formula & space group & system & functional & remark & result \\
\hline
CuSrSeF & P4/nmm, No. 129 & fixed SrCuSF cell & LDA & doubtful & hole mass (harmonic mean over directions) 0.573 m_e \\
TeAsI & P2$_1$/m, No. 11 & +2.4% biaxial strain parallel to (100) & GLLB-SC & - & hole mass (harmonic mean over directions) 0.915 m_e \\
RuO4 & C2/c & -3% biaxial strain in the (100) plane, other dimensions held & HSE06+D3(BJ) & doubtful & hole mass (harmonic mean over directions) 2.002 m_e \\
tristrontium aluminate & I4/mmm, No. 139 & +1.2% biaxial strain parallel to (100) & MS0 & - & hole mass (harmonic mean over directions) 1.098 m_e \\
Ba$_3$As$_2$S$_8$ & P$\bar{3}$m1, No. 164 & -0.75% biaxial strain parallel to (0001) & PBEsol & - & hole mass (harmonic mean over directions) 0.626 m_e; median energy of the optical transitions 5.613 eV; energy relative to the unstrained cell 0.899 meV/atom; mean in-plane stress, positive in tension -0.678 GPa \\
Ba2BiTaO6 & Pmm2 & - & rSCAN & doubtful & hole mass (harmonic mean over directions) 1.090 m_e \\
OCl$_2$ & I4$_1$/amd, No. 141 & at 1 gigapascals & HSE06+D3 & doubtful & hole mass (harmonic mean over directions) 3.229 m_e \\
IGZO & R3m, No. 160 & -3% biaxial strain parallel to (11$\bar{2}$0) & BLYP & doubtful & hole mass (harmonic mean over directions) 1.053 m_e \\
NaMgYI6 & P312 & on the lattice of NaMgBiI6 & AM05 & - & hole mass (harmonic mean over directions) 0.954 m_e \\
stishovite (silica) & P4$_2$/mnm, No. 136 & - & PBEsol & - & hole mass (harmonic mean over directions) 1.223 m_e \\
AlIn$_6$As$_2$P$_5$ & Cm, No. 8 & - & LDA & - & hole mass (harmonic mean over directions) 0.094 m_e \\
In$_2$CaSe$_4$ & P$\bar{4}$2m, No. 111 & - & HSE06 & doubtful & hole mass (harmonic mean over directions) 1.605 m_e \\